Calculated properties

1. fully NH-covered TiN(111), with NH on the N sites that continue the bulk lattice, N atom (in C7H13N2Ti; bonded to 2 H and Ti; accepting an H bond from N, donating an H bond to N) of the adsorbed product of the step N-Ti(C5H5)(NMe2)2* + NH3 → N-Ti(C5H5)(NH2)(NMe2)* + HNMe2 (earlier: TiCp(NMe2)3 binds at N-H and loses NMe2 as HNMe2), at a coverage of 1.08/nm²: r2SCAN ΔSCF on r2SCAN+rVV10 geometries (remark: its lab check passed, but had no case like this; an idealized termination; the product may have lower forms) initial-state contribution to the substrate-referenced nitrogen 1s binding-energy shift -0.34 eV
2. homogeneous gas reaction in which GeH4 and SiCl4 swap ligands to yield GeH3Cl and SiHCl3: CCSD(T)//ωB97X-D3(BJ) (remark: not checked against measurements; its basis overbinds saddles with such heavy atoms, so the barrier is probably too low) activation enthalpy at 298 K relative to the separated reactants on the singlet surface 209.3 kJ/mol
3. FE PbZr0.5Ti0.5O3 (tetragonal, P4mm, (001) orientation) contacted on both sides by TiN(001) electrodes shorted together, 16 cation planes thick, ending in (Zr,Ti)O2 below and PbO above, ordered alloy, rock-salt TiN strained to fit the film, abrupt single-domain model, polarized toward the top interface, planes counted from the interface that the polarization points away from: r2SCAN+rVV10 (remark: not checked against measurements; the electrode is strained by up to 5.5%) Bader charge averaged over the cations in cation plane 7 2.45 e, Bader charge averaged over the cations in cation plane 8 1.40 e, Bader charge averaged over the cations in cation plane 9 2.45 e, Bader charge averaged over the cations in cation plane 10 1.40 e, Bader charge averaged over the cations in cation plane 11 2.45 e, Bader charge averaged over the cations in cation plane 12 1.40 e
4. an adlayer of MeCp on Al-terminated D023-ZrAl3(110), 2.45 nm² cell: r2SCAN+rVV10//rev-vdW-DF2 (remark: not checked against measurements; lies above a mixture of thinner and denser layers in rev-vdW-DF2) average formation energy per adsorbate with respect to CH4 and H2 gases, 3.3 adsorbates/nm² 6.46 eV
5. Si0.5Ge0.5(001) channel strained to Si with HfO2/SiO2 as gate dielectric, Si atom (bonded to 2 Si at 2.40 to 2.44 Å and 1 Ge at 2.46 Å; 0.0 Å from the defect's centre; 0.2 Å into the Si0.5Ge0.5 from the Si0.5Ge0.5/SiO2 interface at the channel's upper face) at a Si dangling bond (backed by two Si and one Ge) (charge -1; 0.2 Å into the Si0.5Ge0.5 from the Si0.5Ge0.5/SiO2 interface at the channel's upper face) in a stack: PBEsol ΔSCF on HSE06 geometries (remark: atoms' shifts narrowly missed their lab check; one small model of the interface; the alloy is an ordered stand-in; the frozen core made Si's shifts 12% too large in test molecules) Si 2p core-level shift relative to the mean binding energy inside defect-free Si0.5Ge0.5 -1.00 eV, initial-state component of the Si 2p binding-energy shift, referenced to the average peak position inside the pristine Si0.5Ge0.5 -1.04 eV, final-state contribution to the Si 2p binding-energy shift relative to the mean line inside defect-free Si0.5Ge0.5 0.04 eV
6. w-AlN, substitutional Ga on the Al site neighboring an Al-site vacancy, charge -1, spin 1, about C1 symmetry, nucleus: N with 2 Al at 1.86 Å and 1 Ga at 1.92 Å, 3.53 Å from the atom with the most spin: HSE06 ¹⁴N HFC principal value Aii (lowest in magnitude) -1.53 MHz, principal component of A(¹⁴N) with the second-largest magnitude -1.82 MHz, A(¹⁴N) principal value (largest in magnitude) 53.4 MHz, core polarisation term of the ¹⁴N isotropic HFCC -18.4 MHz
7. near-interface Ge dangling bond with two Si and one Ge back-bonds at SiO2 on strain-relaxed Si0.25Ge0.75(001), 1.4 Å into the Si0.25Ge0.75 from interface 1, total charge +1, reaction: Ge-H → bare Ge + H in a nearby bond: HSE06 (remark: one path at one site in one model; this method missed its lab check) TS energy w.r.t. neutral passivated site + h⁺ at E_VBM(Si0.25Ge0.75) 2.25 eV, product-state energy relative to the isolated neutral passivated site and a hole at the top of the Si0.25Ge0.75 valence band 1.70 eV
8. diamond (C), substitutional Mg dopant neighboring a substitutional O dopant, charge +2, spin 1, about C3v symmetry, nucleus: C with 4 C at 1.49 to 1.55 Å, 1.49 Å from the atom with the most spin, mean of 6 alike: r2SCAN on HSE06 geometries (remark: in a test radical the isotropic part was over 25% off the all-electron value) isotropic HFCC for ¹³C -5.82 MHz, dipolar ¹³C hyperfine coupling constant T (A∥ = a_iso + 2T) 1.57 MHz